Simulation summary

Within r2SCAN+U and HSE06, the manganese iron tantalum oxide Mn2FeTaO6 [R3] (remark: signs depend on the cell's orientation) is found to have a piezoelectric stress coefficient e11 of -0.03 C/m², a piezoelectric stress coefficient e14 of 0.20 C/m², a piezoelectric stress coefficient e15 of 1.04 C/m², a piezoelectric stress coefficient e22 of 0.61 C/m², a piezoelectric stress coefficient e31 of 0.30 C/m² and a piezoelectric stress coefficient e33 of 2.00 C/m².
Th3P4-type La3Se4 was studied in r2SCAN+rVV10, where its mean phonon frequency ⟨ω⟩ for La atoms equals 93 cm-1 and its mean phonon frequency ⟨ω⟩ for Se atoms equals 129 cm-1.